Task: estimate the r²SCAN+rVV10 result for a Ti atom (bonded to 4 F, and to N of the surface) of intact adsorbed TiF4 on clean (100) surface of TiN (at a coverage of 0.86/nm²).
Answer: internuclear distance of the titanium-fluorine bond 1.94 Å, Ti–N(surf) bond length 1.88 Å and z coordinate relative to the highest non-hydrogen atom of the slab without adsorbate 1.9 Å